Calculated properties

bare Si(100) p(2×2) surface with tilted dimers, surface Si atom (bonded to 4 Si; 1.0 Å below the adsorbate-free surface's top heavy atom; one of 2 alike) beside intact adsorbed SOCl2, coverage 0.85 per nm² by r²SCAN+rVV10 (remark: at best metastable, as a reacted form is lower; a bond of the surface opens) -> lower end of the Si–Si bond-length range 2.29 Å, maximum Si–Si bond length 2.50 Å